First-principles data

r2SCAN+rVV10 on rescaled r2SCAN geometries run on tetragonal IrO₂ (iridium oxide) (P4₂/mnm), P bound to the Ir vacancy, P coordinated by 6 O, vacancy formation energy included, P from PH₃ releasing H₂, removed Ir referenced to elemental Ir (remark: not checked against measurements) finished: solution energy (without zero-point energy) = -2.22 eV, solution energy (with zero-point energy from r2SCAN) = -2.39 eV
r2SCAN meta-GGA run on cubic ZrN (zirconium nitride) (Fm-3m), substitutional Os impurity at the Zr site (Os_Zr) (remark: not checked against measurements) finished: solution energy (against bulk Os and bulk Zr) = 6.04 eV
PBEsol on r2SCAN geometries run on cubic RuSi (ruthenium monosilicide) (Pm-3m), substitutional Au impurity at the Si site (Au_Si) (remark: not checked against measurements; may not be converged with the cell's size) finished: solution energy (against bulk Au and bulk Si) = 2.82 eV
PBEsol on rescaled r2SCAN geometries run on cubic AlMo₃ (Pm-3n), Ar bound to the Mo vacancy, V_Mo-trapped Ar, 6 Mo/4 Al coordination, V_Mo formation counted, referenced to Ar(g) and pure Mo (remark: not checked against measurements) finished: solution energy (without zero-point energy) = 8.81 eV, solution energy (with zero-point energy from r2SCAN) = 8.85 eV
RPBE on rescaled r2SCAN geometries run on cubic Au (gold) (Fm-3m), one fluorine atom captured by a single vacancy, F coordinated by 12 Au, vacancy formation energy included, F from HF releasing H₂ (remark: not checked against measurements) finished: solution energy (without zero-point energy) = 1.97 eV
PBEsol on r2SCAN geometries run on hexagonal TaN (tantalum nitride) (P-62m), interstitial Cd atom (Cdᵢ) (remark: not checked against measurements; may not be converged with the cell's size; it pushes an atom of N off its site) finished: solution energy (against bulk Cd) = 11.22 eV
optB86b-vdW on r2SCAN geometries run on Ta2AlC (P63/mmc), Bi on Ta's site (remark: not checked against measurements) finished: solution energy (against bulk Bi and bulk Ta) = 5.02 eV
HSE06 on r2SCAN geometries run on Ca_i in amorphous In₂O₃, charge state q = +2, electron chemical potential at midgap, average over the cells' most stable sites (remark: not checked against measurements; a learned potential made the glass) finished: solution energy (against a free Ca atom) = -7.75 eV
HSE06 on r2SCAN geometries run on single Sc interstitial in amorphous sp² BN, charge state q = +2, electron chemical potential at midgap, average over the cells' most stable sites (remark: not checked against measurements; the glass is a bond-switching model; charge or spin leaves the guest in some cells; the guest binds to a flaw of the glass in some cells; the glass settled further in some cells) finished: solution energy (against a free Sc atom) = -6.04 eV
RPBE on r2SCAN geometries run on hexagonal HfB₂ (hafnium diboride) (P6/mmm), interstitial Sn atom (Snᵢ) (remark: not checked against measurements; may not be converged with the cell's size; it pushes an atom of B off its site) finished: solution energy (against bulk Sn) = 13.37 eV
optB86b-vdW on r2SCAN geometries run on trigonal W₂C (ditungsten carbide) (P-31m), substitutional Os impurity at the C site (Os_C), most favorable crystallographically distinct site (remark: not checked against measurements) finished: solution energy (against bulk Os and diamond) = 5.08 eV
r2SCAN meta-GGA run on Ni2Al3 (P-3m1), Ir on Ni's site, rich limits set by the pure elements or spontaneous vacancies, ignoring other compounds (remark: not checked against measurements) finished: solution energy (Ni-rich, Ir from bulk Ir) = -0.55 eV, solution energy (Al-rich, Ir from bulk Ir) = -2.15 eV
HSE06 on r2SCAN geometries run on extra Ga atom in densified amorphous SiO₂, charge state q = +2, electron chemical potential at midgap, average over the cells' most stable sites (remark: not checked against measurements; the glass is a bond-switching model) finished: solution energy (against a free Ga atom) = 0.60 eV
r2SCAN meta-GGA run on an extra W atom in amorphous HfAl2O5, charge +1, Fermi level at mid-gap, mean over cells' lowest sites (remark: not checked against measurements; a learned potential made the glass; the glass settled further in some cells) finished: solution energy (against bulk W) = 4.25 eV, solution energy (against a free W atom) = -3.68 eV
PBE0-D3(BJ) on r2SCAN+rVV10 geometries run on amorphous Nb2O5, one triplet O2 molecule, at one cell's lowest site, centred 2.87 Å from the nearest atom of the undisturbed glass, closest contact O to O 2.92 Å (remark: not checked against measurements; a learned potential made the glass; the search can miss sites where the gas takes an electron or reacts) finished: solution energy (from the free gas, negative if bound) = -0.17 eV
RPBE on r2SCAN geometries run on MoC (P-6m2), Ga on C's site, rich limits set by the pure elements or spontaneous vacancies, ignoring other compounds (remark: not checked against measurements) finished: solution energy (Mo-rich, Ga from bulk Ga) = 4.49 eV, solution energy (C-rich, Ga from bulk Ga) = 4.86 eV
PBEsol on r2SCAN geometries run on hexagonal NbSi₂ (niobium disilicide) (P6₂22), substitutional Rh impurity at the Nb site (Rh_Nb) (remark: not checked against measurements) finished: solution energy (against bulk Rh and bulk Nb) = 0.93 eV
r2SCAN meta-GGA run on Zr_i in amorphous TiN, largest interstitial voids as initial sites, relaxed, arithmetic mean over sites (remark: not checked against measurements; a learned potential made the glass; an estimate, as the glass settled further at some sites) finished: solution energy (against bulk Zr) = -1.07 eV
RPBE on rescaled r2SCAN geometries run on tetragonal N₃Nb₄ (I4/mmm), O bound to the N vacancy, energetically preferred N site, O adjacent to 6 Nb, includes forming the vacancy, O₂ gas as the oxygen source, removed atom going to pure nitrogen (remark: not checked against measurements) finished: solution energy (without zero-point energy) = -1.29 eV, solution energy (with zero-point energy from r2SCAN) = -1.26 eV
RPBE on r2SCAN geometries run on Y_i in amorphous Ru₈₀P₂₀, largest interstitial voids as initial sites, relaxed, arithmetic mean over sites (remark: not checked against measurements; a learned potential made the glass) finished: solution energy (against bulk Y) = -0.41 eV
PBEsol on r2SCAN geometries run on cubic AlOs (Pm-3m), substitutional Pt impurity at the Os site (Pt_Os), chemical potentials bounded by the elemental phases or spontaneous vacancy formation, competing compounds not considered (remark: not checked against measurements) finished: solution energy (Os-rich, Pt from bulk Pt) = -1.66 eV, solution energy (Al-rich, Pt from bulk Pt) = -2.36 eV
r2SCAN meta-GGA run on one Sb interstitial in phosphorus-doped silica glass with one P per eight Si, charge state 0, ground-state site in each structural model, averaged over models (remark: not checked against measurements; the glass is a bond-switching model) finished: solution energy (against bulk Sb) = 2.58 eV, solution energy (against a free Sb atom) = 0.04 eV
optB86b-vdW on r2SCAN geometries run on Ti3SiC2 (P63/mmc), Y on Ti's site, the lowest of the inequivalent sites (remark: not checked against measurements) finished: solution energy (against bulk Y and bulk Ti) = 1.70 eV
RPBE on r2SCAN geometries run on tetragonal CNTi₂ (I4₁/amd), substitutional Pd impurity at the Ti site (Pd_Ti), ordered phase of the alloy (remark: not checked against measurements) finished: solution energy (against bulk Pd and bulk Ti) = 5.80 eV
PBE0-D3(BJ) on r2SCAN+rVV10 geometries run on GeSe₂ in non-crystalline form, one triplet O2 molecule, lowest-energy solute site in one amorphous cell, centred 3.39 Å from the nearest atom of the solute-free host, minimum solute–host separation r(O–Se) = 3.38 Å (remark: not checked against measurements; a learned potential made the glass; the search can miss sites where the gas takes an electron or reacts) finished: solution energy (from the free gas, negative if bound) = -0.18 eV
r2SCAN meta-GGA run on orthorhombic TiSi (titanium monosilicide) (Pnma), substitutional Cu impurity at the Si site (Cu_Si), chemical potentials bounded by the elemental phases or spontaneous vacancy formation, competing compounds not considered (remark: not checked against measurements) finished: solution energy (Ti-rich, Cu from bulk Cu) = -0.33 eV, solution energy (Si-rich, Cu from bulk Cu) = 1.28 eV
optB86b-vdW on r2SCAN geometries run on cubic RuTi (Pm-3m), substitutional K impurity at the Ru site (K_Ru), chemical potentials bounded by the elemental phases or spontaneous vacancy formation, competing compounds not considered (remark: not checked against measurements) finished: solution energy (Ru-rich, K from bulk K) = 7.18 eV, solution energy (Ti-rich, K from bulk K) = 5.65 eV
RPBE on r2SCAN geometries run on vanadium interstitial in amorphous W₃₉Si₂₃N₃₈, largest interstitial voids as initial sites, relaxed, arithmetic mean over sites (remark: not checked against measurements; a learned potential made the glass; the glass settled further at some sites) finished: solution energy (against bulk V) = -0.36 eV
r2SCAN meta-GGA run on hexagonal AlNTi₂ (P6₃/mmc), interstitial Cr atom (Crᵢ) (remark: not checked against measurements) finished: solution energy (against bulk Cr) = 3.11 eV
r2SCAN meta-GGA run on cubic TiC (titanium carbide) (Fm-3m), substitutional Cr impurity at the Ti site (Cr_Ti) (remark: not checked against measurements) finished: solution energy (against bulk Cr and bulk Ti) = 2.46 eV
r2SCAN meta-GGA run on NbN (P-6m2), Ti on Nb's site (remark: not checked against measurements) finished: solution energy (against bulk Ti and bulk Nb) = -0.55 eV
HSE06 on r2SCAN geometries run on Sn_i in amorphous HfO₂, charge state q = +3, electron chemical potential at midgap, average over the cells' most stable sites (remark: not checked against measurements; a learned potential made the glass; the glass settled further in some cells) finished: solution energy (against a free Sn atom) = -1.21 eV